## La3Bi5O12 (I-43m), (111) surface
r2SCAN results
γ_surf: 0.73 J m-2